Task: estimate the DFT-LDA result for I substituting for Te in SbGaS2Te (Cc) (1 in 6).
Answer: computed maximum gap around the Fermi energy 0.451 eV and computed occupied-unoccupied gap 0.194 eV

Task: estimate the GGA-PBEsol result for Ba2InGa3 (Fmmm).
Answer: density of states within about 0.4 eV of the Fermi energy 0.656 states/eV per atom

Task: estimate the r²SCAN result for a (110) slab of PdTa (#123) (3.9 Å thick layer).
Answer: work function Φ 4.12 eV

Q: What does PBEsol+DMFT give for a (100) slab of PtPdCaGe2 (#129) (4.3 Å thick layer)?
A: The largest lasting magnetic moment of any d shell in the paramagnetic regime is 0.000 Bohr magnetons, the max. instantaneous d moment is 0.652 Bohr magnetons and the quasiparticle mass enhancement is 1.003.

Q: What does vdW-DF3-opt2 give for the (110) surface of SrCaZnAs2 (Cmc21) (8.2 Å film)?
A: The VBM depth below vacuum is 3.53 eV.

Q: What does r²SCAN give for Ga substituting for Ge in Heusler FeCo2Ge (Fm-3m) (1 in 8)?
A: The unit-cell parameter a is 5.697 Å, the average distance from the dopant site to its 8 nearest neighbors is 2.484 Å and the relative change in volume per atom is -0.330 %.

Q: What does HISS give for SnNb4Ca4Ge3 (#38) (remark: doubtful: it includes the strain energy of another functional's geometry)?
A: The mixing energy relative to CaNbGe and CaNbSn in the I4/mmm structure is 10.41 meV atom⁻¹.

Task: estimate the r²SCAN result for HgSb2S2Cl2 (C2/m).
Answer: volume 28.4 Å³/atom

Q: What does r2SCAN+SOC give for a neutral vacant mercury site (Va_Hg) (site 1 of 3) in ZnHg3Se2Te2 (#6) (vs. pure elements, 32 atoms/cell) (remark: doubtful: it includes the strain energy of another functional's geometry)?
A: The E_form is 1.23 eV.

Q: What does r²SCAN give for a (11-20) slab of B4P2AsSb (#160) (8.4 Å thick layer)?
A: The specific surface energy is 1.36 J/m2.

Task: estimate the rSCAN result for Y substituting for Hf in half-Heusler HfRhAs (F-43m) (1 in 8) (remark: doubtful: it includes the strain energy of another functional's geometry).
Answer: ΔE_sub 0.22 eV

Q: What does MGGAC give for ordered AlAs0.8P0.2 (#82) (remark: doubtful)?
A: The electron band mass is 0.33 m_e.

Q: What does HISS give for a (100) slab of ZnPtSr2 (#11) (11.5 Å thick layer) (remark: doubtful)?
A: The density of states within about 0.2 eV of the Fermi energy is 0.372 states/eV per atom.

Q: What does PBEsol+DMFT give for A15 V3Sb?
A: The largest lasting magnetic moment of any d shell in the paramagnetic regime is 0.167 Bohr magnetons and the max. instantaneous d moment is 1.909 Bohr magnetons.

Task: estimate the PET-OMat-S (machine-learned potential) result for GaCuIrV (#216) (remark: doubtful: the cell is unstable against strain in DFT).
Answer: elastic stiffness coefficient c11 189.3 GPa, elastic stiffness coefficient c12 193.6 GPa and elastic stiffness coefficient c44 86.35 GPa

Q: What does HSE06+D3 give for a 2D sheet of ZnPbSeTe (#156) (2-layer-thick film)?
A: The cleavage energy is 0.18 J/m2.